First-principles data

According to r2SCAN+rVV10, Ni2Te [P-3m1] has a layer exfoliation energy of 28.3 meV/Å^2, an energy per atom required to isolate a layer from the bulk of 65 meV per atom, a density of states D(EF) of the free-standing layer of 0.56 per eV per atom, a single-layer work function Φ of 4.26 eV and a layer thickness between outermost atomic planes of 4.28 Å.
At the DFT-r2SCAN level, a random alloy of (Co0.25Rh0.75)2MnAl [Fm-3m] shows a V/N of 13.1 A^3/atom.